Computed values

* Pt(111)/w-AlN(0001)/Pt(111) capacitor in short circuit, 8 cation planes thick, fcc Pt strained to fit the film, abrupt single-domain model, with 1/3 H added for each outermost cation at its top interface, polarized away from the top interface: PBEsol with a finer k-mesh on r2SCAN+rVV10 geometries (remark: not checked against measurements; an electrode reconstructed; an electrode reconstructed in the reference capacitor; includes any change in the interface's reconstruction) energy change from the stoichiometric interface, relative to H2 at 0 K, uncorrected -0.69 eV per H added
* shorted metal/AlN/metal structure ((0001)-oriented wurtzite film, Ru(0001) electrodes), 8 cation planes thick, hcp Ru strained to fit the film, abrupt single-domain model, with 1/3 H added for each outermost cation at its top interface, polarized toward the top interface: LDA on r2SCAN+rVV10 geometries (remark: not checked against measurements; includes any change in the interface's reconstruction) energy change from the stoichiometric interface, relative to H2 at 0 K, uncorrected -0.59 eV per H added
* shorted thin-film capacitor of wurtzite-structured Al0.67Sc0.33N(0001) with Ti-terminated TiN(111) as top and bottom electrodes, 8 cation planes thick, ordered alloy with zigzag chains of the rarer cation, rock-salt TiN strained to fit the film, abrupt single-domain model, with 1/3 H added for each outermost cation at its top interface, polarized away from the top interface: PBEsol with a finer k-mesh on r2SCAN+rVV10 geometries (remark: not checked against measurements; the electrode is strained by up to 5.6%; includes any change in the interface's reconstruction) energy change from the stoichiometric interface, relative to H2 at 0 K, uncorrected -0.30 eV per H added